sapphire (aluminum oxide), Hf_Al-v_O, charge -1, spin 1, about C1 symmetry, nucleus: O with 4 Al at 1.85 to 2.08 Å, 3.24 Å from the atom with the most spin | DFT-HSE06 (remark: the ground state is unsure) | ¹⁷O A-tensor eigenvalue of smallest magnitude -16.3 MHz | oxygen-17 hyperfine interaction tensor eigenvalue with the middle absolute value -16.7 MHz | ¹⁷O A-tensor eigenvalue of largest magnitude -25.1 MHz | core-polarization contribution to the ¹⁷O isotropic hyperfine coupling constant 2.09 MHz